Simulation summary

[HSE06 on r2SCAN geometries] amorphous InGaZnO4, O atom (bonded to 2 In and 2 Ga; 3.52 Å from the defect) at an O vacancy (charge +2; the missing O was bonded to 2 In, 1 Ga and 1 Zn; nearest metals In at 2.3 Å, In at 2.3 Å, Zn at 2.5 Å, Ga at 2.9 Å and Ga at 3.2 Å) (remark: such values missed their lab check; a learned potential made the glass; the sign means little, as η is near 1): oxygen-17 quadrupolar coupling C_Q = 2.80 MHz
[r²SCAN] amorphous InGaZnO_x (In/Ga/Zn molar ratio 1/3/6), O atom (bonded to 1 Ga and 2 Zn; 2.92 Å from the defect) at an O vacancy (charge 0; the missing O was bonded to 1 Ga and 3 Zn; nearest metals Zn at 1.4 Å, Zn at 1.6 Å, Zn at 2.0 Å, Ga at 2.5 Å and Zn at 2.9 Å) (remark: such values missed their lab check; a learned potential made the glass): oxygen-17 quadrupolar coupling C_Q = 5.49 MHz, electric field gradient asymmetry parameter = 0.38
[LAK on r2SCAN geometries] non-crystalline In-Zn oxide of metal composition In:Zn = 5:1, O atom (bonded to 4 In; 3.07 Å from the defect) at interstitial H (charge -1; as H on metal; nearest metals In at 1.9 Å, In at 2.0 Å, In at 2.2 Å, In at 3.2 Å and Zn at 3.3 Å) (remark: such values missed their lab check; a learned potential made the glass; usually not the lowest form at this charge): oxygen-17 quadrupolar coupling C_Q = 3.01 MHz
[r2SCAN with semicore states] amorphous InGaZnO_x (In/Ga/Zn molar ratio 1/1/4), O atom (bonded to 1 In, 1 Ga and 1 Zn at 1.80 to 2.10 Å), defect-free, melt-quenched sample 3 (remark: such values missed their lab check; a learned potential made the glass): oxygen-17 quadrupolar coupling C_Q = 5.19 MHz
[LAK on r2SCAN geometries] amorphous InGaZnO_x (In/Ga/Zn molar ratio 1/3/2), O atom (bonded to 1 In and 2 Ga; 3.20 Å from the defect) at interstitial H (charge -1; as a hydroxyl; nearest metals Ga at 2.4 Å, Ga at 2.5 Å, Ga at 2.5 Å, Ga at 2.7 Å and In at 3.3 Å) (remark: such values missed their lab check; a learned potential made the glass; it may ionize in a larger cell; metals trap two of the electrons, and in HSE06 such forms are almost never as stable as charge +1): oxygen-17 quadrupolar coupling C_Q = 5.54 MHz
[LAK on r2SCAN geometries] amorphous In-Ga-Zn oxide (In:Ga:Zn = 1:2:1), O atom (bonded to 2 Ga and 1 Zn; 3.82 Å from the defect) at an O vacancy holding one H (charge +1; as H on metal; the missing O was bonded to 3 Ga; nearest metals Ga at 1.9 Å, Ga at 2.3 Å, Ga at 2.3 Å, Zn at 2.5 Å and Ga at 3.4 Å) (remark: such values missed their lab check; a learned potential made the glass): oxygen-17 quadrupolar coupling C_Q = 4.48 MHz
[LAK on r2SCAN geometries] non-crystalline Ga-Zn oxide of metal composition Ga:Zn = 5:1, O atom (bonded to 2 Ga and 1 Zn; 2.82 Å from the defect) at an O vacancy (charge 0; the missing O was bonded to 3 Ga; nearest metals Ga at 1.5 Å, Ga at 1.9 Å, Ga at 2.5 Å, Ga at 3.1 Å and Ga at 3.5 Å) (remark: such values missed their lab check; a learned potential made the glass): oxygen-17 quadrupolar coupling C_Q = 4.80 MHz
[LAK on r2SCAN geometries] amorphous Ga-Zn oxide (Ga:Zn = 2:1), O atom (bonded to 2 Ga and 1 Zn; 3.06 Å from the defect) at an O vacancy holding two H (charge 0; as two H on metals; the missing O was bonded to 3 Ga; nearest metals Ga at 1.6 Å, Ga at 2.2 Å, Ga at 3.1 Å, Zn at 3.2 Å and Ga at 3.3 Å) (remark: such values missed their lab check; a learned potential made the glass; the sign means little, as η is near 1): oxygen-17 quadrupolar coupling C_Q = 5.03 MHz
[LAK on r2SCAN geometries] non-crystalline In-Zn oxide of metal composition In:Zn = 1:3, O atom (bonded to 2 In and 2 Zn; 3.17 Å from the defect) at an O vacancy holding one H (charge -1; as H on metal; the missing O was bonded to 1 In and 3 Zn; nearest metals Zn at 1.5 Å, Zn at 2.0 Å, Zn at 2.1 Å, In at 2.1 Å and In at 3.5 Å) (remark: such values missed their lab check; a learned potential made the glass; it may ionize in a larger cell; metals trap two of the electrons, and in HSE06 such forms are almost never as stable as charge +1; the sign means little, as η is near 1): oxygen-17 quadrupolar coupling C_Q = -2.14 MHz
[r2SCAN with semicore states] amorphous InGaZnO_x (In/Ga/Zn molar ratio 2/1/2), O atom (bonded to 2 In and 1 Zn at 1.97 to 2.13 Å), defect-free, melt-quenched sample 3 (remark: such values missed their lab check; a learned potential made the glass): oxygen-17 quadrupolar coupling C_Q = 4.00 MHz
[HSE06 on r2SCAN geometries] amorphous In-Ga-Zn oxide (In:Ga:Zn = 3:1:2), O atom (bonded to 2 In, 1 Ga and 1 Zn; to 1 In, 1 Ga and 2 Zn without the defect; 2.68 Å from the defect) at interstitial H (charge -1; as H on metal; nearest metals Ga at 1.6 Å, Zn at 2.1 Å, In at 3.1 Å, Zn at 3.2 Å and In at 3.3 Å) (remark: such values missed their lab check; a learned potential made the glass; usually not the lowest form at this charge; includes a lasting rearrangement of the glass): oxygen-17 quadrupolar coupling C_Q = 2.19 MHz
[LAK on r2SCAN geometries] non-crystalline In-Zn oxide of metal composition In:Zn = 2:1, O atom (bonded to 4 In; 3.46 Å from the defect) at an O vacancy holding one H (charge +1; as H on metal; the missing O was bonded to 3 In; nearest metals In at 2.0 Å, In at 2.1 Å, In at 2.8 Å, In at 3.3 Å and In at 3.7 Å) (remark: such values missed their lab check; a learned potential made the glass): oxygen-17 quadrupolar coupling C_Q = -1.99 MHz